- hydroxylated α-cristobalite SiO$_{2}$(101) with 4.9 single silanols per nm², etch step (*O)3Si(OH) + HF(g) → (*O)2SiF(OH) + *OH (HF breaking the Si-O back bond, with a neighbouring group of the surface as the proton's relay), 1.63 nm² cell: transition-state theory on ωB97M-V//r2SCAN+rVV10 with a CCSD(T) cluster correction (remark: r2SCAN+rVV10 missed its lab check on barriers; a lower path may exist) log10 of the rate per vacant site in s⁻¹ for barrier crossing from the gas phase, 1 Torr and 25 °C -25.8, log10 of the rate per vacant site in s⁻¹ for barrier crossing from the gas phase, 1 Torr and 250 °C -14.0, log10 of the rate per vacant site in s⁻¹ for barrier crossing from the gas phase, 1 Torr and 600 °C -7.7, log10(k/s⁻¹) from the adsorbed state at 25 °C -25.2, log10(k/s⁻¹) from the adsorbed state at 250 °C -9.2, log10(k/s⁻¹) from the adsorbed state at 600 °C -0.8
- H:Si(100)-2×1 with both atoms of every dimer singly terminated, reaction Si-H* + AlMe2Cl → Si-AlMeCl* + CH4 (ligand exchange on a hydrogen-ended surface), 1.18 nm² cell: transition-state theory on RPBE//r2SCAN+rVV10 (remark: not checked against measurements) base-10 logarithm of the forward reaction rate (s⁻¹ per vacant site) for the gaseous reactant at 1 Torr and 100 °C -18.6, base-10 logarithm of the forward reaction rate (s⁻¹ per vacant site) for the gaseous reactant at 1 Torr and 200 °C -14.6, base-10 logarithm of the forward reaction rate (s⁻¹ per vacant site) for the gaseous reactant at 1 Torr and 300 °C -12.0, base-10 logarithm of the forward reaction rate (s⁻¹ per vacant site) for the gaseous reactant at 1 Torr and 400 °C -10.1
- clean Si(001)-2x1, one Ge in the nearest non-bonded like site of the top layer, reaction SiH3CH3(g) → SiH2CH3* + H* (dissociative adsorption) at the two atoms of one dimer (bare Si and bare Si), 2.36 nm² cell: transition-state theory on rev-vdW-DF2//r2SCAN+rVV10 (remark: r2SCAN+rVV10 missed its lab check on barriers) log₁₀ of the rate of crossing the barrier from the gas, per free site, in s⁻¹, at p = 1 Torr and T = 400 °C 2.7, log₁₀ of the rate of crossing the barrier from the gas, per free site, in s⁻¹, at p = 1 Torr and T = 600 °C 2.6, log₁₀ of the rate of crossing the barrier from the gas, per free site, in s⁻¹, at p = 1 Torr and T = 800 °C 2.5, log₁₀ of the rate of crossing the barrier from the gas, per free site, in s⁻¹, at p = 1 Torr and T = 1000 °C 2.5, log10(k/s⁻¹) from the adsorbed state at 400 °C 9.4, log10(k/s⁻¹) from the adsorbed state at 600 °C 10.1